Calculated properties

crystal  system  method  remark  thermodynamic transition level ε(+4/+3) relative to the valence band maximum of amorphous HfO2 [eV]
an O vacancy with added 2 H near the interface of amorphous HfO2 on amorphous SiO2  0.3 Å into the amorphous HfO2 from interface 1  DFT-HSE06  one site in one model; a metastable level; the passivant doesn't stay bonded at the defect; a nearby site is lower; a lower state of another sort isn't counted; an unsure charge correction; this method missed its lab check  4.27